First-principles data

Compound; Symmetry; System; Theory; Remark; DOS within ~0.2 eV of EF [states/eV per atom]
K3WS4; I-43m; (001) slab, slab thickness = 19.0 Å; HSE06 hybrid DFT; doubtful; 0.598